crystal & symmetry & system & method & remark & result \\
\hline
TlTaS$_{3}$ & Pnma & (001) surface plane, S termination above Tl, from the bulk band edges & r2SCAN & - & ionization energy 5.60 eV \\
hexagonal Li3P & P63/mmc & C on P's site, in the growth that favours it most & r²SCAN with HSE06 band edges & - & formation energy with Fermi level in mid gap 2.30 eV \\
MgIn$_{2}$SnAs$_{4}$ & I$\bar{4}$2m & In-on-Mg antisite defect (InMg), in the growth environment that most promotes this defect & r²SCAN+rVV10 with HSE06 band edges & - & formation energy with Fermi level at valence band top (charge +1) -0.64 eV; formation energy with Fermi level at valence band top (charge 0) 0.27 eV \\
galaxite (MnAl$_{2}$O$_{4}$) & - & (110) surface plane, half a layer of Al termination above O & r²SCAN+U & - & empty surface states below conduction bottom 1.15 eV; tensile surface stress averaged over directions 1.4 N/m \\
CaIn2P2 & P63/mmc & P vacancy & r²SCAN with HSE06 band edges & - & transition level above valence band (-2/-3) 1.05 eV; transition level below conduction band (-2/-3) 0.07 eV \\
monoclinic HfO2 & P21/c & La on Hf's site next to Sn on Hf's site & HSE06 & the host may rearrange around La_Hf(+2) & binding energy (positive if they attract) (Fermi level at the host's own trapped hole's level) 0.37 eV \\
Pb$_{5}$O$_{4}$(SO$_{4}$) & P2$_{1}$/c & Cu in an interstitial position (Cu$_{i}$) & r²SCAN with HSE06 band edges & - & zero phonon line (electron capture at charge +2) 2.63 eV; relaxation energy (electron capture at charge +2) 1.47 eV; mean phonon energy (electron capture at charge +2) 38 meV; classical barrier to nonradiative capture (electron capture at charge +2) 0.23 eV; emission peak if radiative (electron capture at charge +2) 1.17 eV; emission width at 300 K (electron capture at charge +2) 0.70 eV \\
LiYSiO4 & P21/c & (001) surface, ending in half a plane of O over O, from the bulk band edges & HSE06 & - & ionization energy 8.64 eV \\